Compound & Space group & Case & Method & Result \\
\hline
Rb$_{2}$Se$_{5}$ & C2/m & - & r²SCAN & unit-cell parameter a 11.06 Å; unit-cell parameter b 8.556 Å; c-axis lattice parameter 5.207 Å \\
Eu & P6$_{3}$/mmc & - & OFR2 & net magnetization 7.45 Bohr magnetons per atom \\
Ba$_{4}$AsSe$_{2}$ & Cmcm & (010) surface, film thickness 15.1 Å & LDA & workfunction 0.85 eV \\
Ca$_{2}$IrNi$_{4}$Sb$_{3}$ & C222 & Fe substitutional on Ni (site 3 of 3), site fraction 1/12 & r²SCAN & energy of substitution 0.27 eV \\